Calculated properties

free-standing (011) slab of polar orthorhombic (Pca21) ZrO2 with 8 cation layers, polarization axis c, +3% applied biaxial strain, 1 OH⁻ bound to the positively poled surface and as many H⁺ to the negatively poled one per 40 Å² cell | one-shot HSE06 on r²SCAN+rVV10 orbitals and geometries (remark: not checked against measurements) | energy of the equally strained crystal that it was cut from relative to the bulk monoclinic (P21/c) phase without strain: 125.2 meV per cation